According to optB88-vdW//r2SCAN+rVV10, the reaction O-H* + MoOCl4 → O-MoOCl3* + HCl on OH-terminated α-cristobalite SiO$_{2}$(101) (single silanols, 4.9 OH/nm²) (supercell area of 1.63 nm²) (remark: r2SCAN+rVV10 missed its lab check on barriers; a lower path may exist) has an activation barrier (from the adsorbed state) of 0.77 eV and a transition-state energy (relative to the separated reactants) of -0.21 eV.
According to r2SCAN+rVV10, the reaction H2(g) + Cl* → H* + HCl(g) (exchange with a surface group; the two bonds swap partners) at a surface Si atom on Si(001)-(2×1):Cl at an in-plane strain of −1.5% (surface supercell of 2.29 nm²) (remark: not checked against measurements) has an activation barrier (from the adsorbed state) of 2.05 eV, a transition-state energy (relative to the separated reactants) of 2.02 eV and a reverse barrier (from the adsorbed products) of 1.40 eV.
According to rev-vdW-DF2//r2SCAN+rVV10, the reaction WCl5 → WCl5* (in which the surface's Si-N bond parts) on NH$_{2}$/NH-terminated amorphous Si$_{3}$N$_{4}$ (4.3 NH$_{2}$/nm², 4.3 NH/nm²) (supercell area of 1.16 nm²) (remark: r2SCAN+rVV10 missed its lab check on barriers; includes a surface proton's move; its edge-sharing tetrahedra may be unusually reactive; one patch of a glass that a learned potential made; the slab has a lower form) has an activation barrier (from the adsorbed state) of 1.12 eV.
At the r2SCAN+rVV10 level, the reaction O-H* + HfCp2Cl2 → O-Hf(C5H5)Cl2* + CpH (HfCp2Cl2 = dichlorobis(cyclopentadienyl)hafnium) on OH-terminated amorphous Al$_{2}$O$_{3}$ (7.2 OH nm⁻²) (supercell area of 1.11 nm²) (remark: this method missed its lab check on barriers; one patch of a glass that a learned potential made; the slab has a lower form) shows an activation barrier (from the adsorbed state) of 0.95 eV and a transition-state energy (relative to the separated reactants) of -0.44 eV.
At the rev-vdW-DF2//r2SCAN+rVV10 level, the etch step (*Ge)(*GeH)(*Si)SiH + H2O(g) → (*GeH)(*Si)SiH(OH) + *GeH (H2O breaking the Si-Ge back bond) on (2×1)-reconstructed Si$_{0.5}$Ge$_{0.5}$(100) surface with each dimer atom terminated by one hydrogen atom (initial d(Si–H) = 1.49 Å, d(Si–Si) = 2.36 Å, d(Si–Ge) = 2.40 and 2.45 Å at the reacting Si, 2.40 Å bond cleaved, 1.22 nm² supercell) (remark: r2SCAN+rVV10 missed its lab check on barriers; one random arrangement of the alloy) shows an activation barrier (from the adsorbed state) of 1.32 eV, a transition-state energy (relative to the separated reactants) of 1.10 eV, a reverse barrier of 0.95 eV and an overall barrier (largest rise from any state to a later one) of 1.32 eV.
At the rev-vdW-DF2//r2SCAN+rVV10 level, the reaction CH3S* → CH3* + S* at a full inhibitor layer of methanethiol (bound by MeSH → CH3S* + ½ H2; 6.1 per nm²) on clean Cu(111) (supercell area of 1.48 nm²) (remark: r2SCAN+rVV10 missed its lab check on layers' densities and losses) shows an activation barrier of 1.27 eV.
According to rev-vdW-DF2//r2SCAN+rVV10, the etch step (*Ge)2GeF2 + HF(g) → (*Ge)GeF3 + *GeH (HF breaking the Ge-Ge back bond; once the site has reacted with 1 HF) on H/Ge(100)-(2×1) with H-Ge-Ge-H dimers (in-plane cell area of 1.28 nm²) (remark: r2SCAN+rVV10 missed its lab check on barriers) has an activation barrier (from the adsorbed state) of 1.79 eV, a transition-state energy (relative to the separated reactants) of 1.35 eV and a reverse barrier of 1.35 eV.
At the RPBE//r2SCAN+rVV10 level, the reaction H(g) + CH3* → CH2* + H2(g) (abstraction by a radical) at a surface C atom on otherwise H-covered (000$\bar{1}$) surface of 4H-SiC (H* on an C next to the site, 0.98 nm² cell) (remark: r2SCAN+rVV10 missed its lab check on barriers) shows an activation barrier (from the adsorbed state) of 0.07 eV, a transition-state energy (relative to the separated reactants) of 0.15 eV, a reverse barrier (from the adsorbed products) of 0.61 eV and an overall barrier (largest rise from any state to a later one, desorption included) of 0.15 eV.